At the r2SCAN+SOC level, hexagonal SrAlGe (112̄0) [P6̄m2, No. 187] (film 6.4 angstroms in thickness) (remark: doubtful) shows a density of electronic states g(E) within roughly 0.2 eV on either side of the Fermi level of 0.381 states/eV per atom. According to AM05, orthorhombic NbW₂Mo₂ (010) [Fmm2, No. 42] (film 9.0 angstroms in thickness) has a density of electronic states g(E) within roughly 0.2 eV on either side of the Fermi level of 0.822 states/eV per atom. According to DFT-r2SCAN, orthorhombic FeB₄ (001) [Pnnm, No. 58] (film 6.0 angstroms in thickness) (remark: doubtful) has a density of electronic states g(E) within roughly 0.2 eV on either side of the Fermi level of 0.429 states/eV per atom. According to PW91, the (110) surface of WMoGeSi3 [P4mm] (9.2 Å film) has a density of electronic states g(E) within roughly 0.2 eV on either side of the Fermi level of 0.505 states/eV per atom.